## tetragonal LiLa2AgO2Se2 (P-4m2)
HSE06 results
V/N: 20 Å³/atom

## CsCl-type UAs, Sn-for-As substitution (Sn_As), 1 out of 16
PBEsol results
unit-cell parameter a: 3.463 Å
⟨d⟩ from the doped site to its 8 NNs: 3.092 Å
relative variation of the volume per atom: 1.137 %